DFT results

Within PBEsol, hexagonal GdCuO2 (gadolinium copper oxide) (P63/mmc) is found to have a ΔE_f of -2.38 eV per atom.
Within SevenNet-0+D3(BJ) (machine-learned potential), Cs2LaYO4 (P2/m) is found to have a ΔE_f of -2.73 eV per atom.
Within PBEsol, orthorhombic Zr2BAs (Cmcm) is found to have a ΔE_f of -0.84 eV per atom.
tetragonal PtNi2Ge (platinum nickel germanide) (I-4m2) was studied in MS-PBEl, where its ΔE_f equals -0.30 eV per atom.
Within MACE-MPA-0 (machine-learned potential), rhombohedral Fe-Pt-Ni compound Fe2Pt3Ni2 (R3m) is found to have a ΔE_f of -0.05 eV per atom.
orthorhombic Mn-Pt-Zn-Cu compound Mn4Pt2ZnCu (C222) was studied in PBEsol, where its ΔE_f equals -0.22 eV per atom.
Within SCAN, Mn3Pt (Pm-3n) (remark: not the ground state; doubtful: it includes the strain energy of another functional's geometry) is found to have a ΔE_f of -0.19 eV per atom.
trigonal Co-Zn-Sn compound Co3Zn2Sn (P-3m1) was studied in AM05 (remark: doubtful: it includes the strain energy of another functional's geometry), where its ΔE_f equals -0.07 eV per atom.